compound; space group; system; theory; remark; result
LaCo2Zn5; -; film with its surfaces parallel to the (010) planes, slab thickness of about 7 Å, indexed in the ordered cell, Zn atoms nearest the surface replaced with Cd; HSE06; -; density of states N(E) averaged over approximately E_F ± 0.2 eV 0.451 states/eV per atom
CuAl4; R-3m; -; r2SCAN; -; density of states N(E) averaged over approximately E_F ± 0.2 eV 0.359 states/eV per atom
CaAuAl; P4/nmm; (100) face, 10.7 Å thick layer; r2SCAN+SOC; -; density of states N(E) averaged over approximately E_F ± 0.2 eV 0.597 states/eV per atom
YIr4Ga6; I-42m; (001) face, 13.8 Å thick layer; r2SCAN+SOC; -; density of states N(E) averaged over approximately E_F ± 0.2 eV 0.556 states/eV per atom
Fe2PdNi6; -; film with its surfaces parallel to the (001) planes, slab thickness of about 7 Å, indexed in the ordered cell, Ni atoms nearest the surface replaced with Mn; LDA; -; "density of states N(E) averaged over approximately E_F ± 0.2 eV 0.786 states/eV per atom; spin polarisation in the vicinity of the Fermi level -46.30 %; largest atomic spin magnetic moment 4.023 μB"
Hf2Ta2C3; R3m; -; HSE06; -; density of states N(E) averaged over approximately E_F ± 0.2 eV 0.240 states/eV per atom
WPt2; Cmcm; -; HSE03; -; density of states N(E) averaged over approximately E_F ± 0.2 eV 0.343 states/eV per atom
VZnGa2; -; film with its surfaces parallel to the (100) planes, thickness ≈ 9 Å, Ti substituted for the outermost V; PBEsol; -; "density of states N(E) averaged over approximately E_F ± 0.2 eV 0.796 states/eV per atom; spin polarisation in the vicinity of the Fermi level -3.79 %"
CoMoP2; P63/mmc; (11-20) surface, 8.2 Å film; HSE06; -; density of states N(E) averaged over approximately E_F ± 0.2 eV 0.409 states/eV per atom
IrRhCoAl3; P4mm; (110) face, 6.2 Å thick layer; PBEsol; -; "density of states N(E) averaged over approximately E_F ± 0.2 eV 0.612 states/eV per atom; spin polarisation in the vicinity of the Fermi level -12.84 %; largest atomic spin magnetic moment 0.320 μB"
La2IrPd; P4/mmm; (110) face, 5.0 Å thick layer; HSEsol; doubtful; density of states N(E) averaged over approximately E_F ± 0.2 eV 0.442 states/eV per atom
MnIr4; I4/m; (110) face, 8.5 Å thick layer; HSE06; not the ground state; "density of states N(E) averaged over approximately E_F ± 0.2 eV 0.485 states/eV per atom; spin polarisation in the vicinity of the Fermi level 3.53 %; largest atomic spin magnetic moment 4.104 μB"